Computed values

compound  space group  theory  max. Γ phonon freq. (computed cell) [cm⁻¹]
RbMgBi  P4/nmm  HSE  245.6